DFT results

an antiparallel bilayer of HfSe2 on GaSe in AbbA CbA stacking, sites lettered from the bottom, anions in capitals, strained to a common lattice by HSE06 on r²SCAN+rVV10 geometries (remark: not checked against measurements) → vacuum-aligned VBM at Γ (upper-side vacuum) -6.114 eV, share of the VBM partial charge density in layer 1 from the bottom 0.00 %, share of the VBM partial charge density in layer 2 from the bottom 100 %, conduction band edge at M with respect to the vacuum level above the slab -4.831 eV, layer-projected weight of the conduction band minimum (CBM) on layer 1 from the bottom 1 %, layer-projected weight of the conduction band minimum (CBM) on layer 2 from the bottom 99 %
threefold-coordinated (sp²) amorphous BN, reaction B-N + H2 → B-H + H-N of one molecule with one B-N bond, one site picked for a low TS (d(B–N) = 1.48 Å, CN(attacked B) = 3 N, CN(leaving N) = 3 B, ∠B–N–B = 102° and 143° to the bond), product by r²SCAN+rVV10 (remark: the glass is a bond-switching model; other bonds change too) → net Bader charge of the boron atom under attack 2.13 e, AIM charge on the departing nitrogen atom -1.93 e, Bader charge q of the attacking H from the incoming molecule -0.63 e, Bader effective charge of the H atom that undergoes transfer 0.40 e